HfTi2SiO8 in Pm, +3% uniaxial strain along [010], other dimensions held by DFT-r2SCAN -> me* 1.34 m0
Ga3B3N5As in Cm, under uniaxial strain of +2.4% in the [100] direction by DFT-PBEsol -> me* 0.39 m0
ordered In0.2Ga0.4Al0.4As in I-4m2 by PBE+D3(BJ) -> me* 0.05 m0
ordered Cd0.5Zn0.5SnO3 in R3 by vdW-DF-cx -> me* 0.15 m0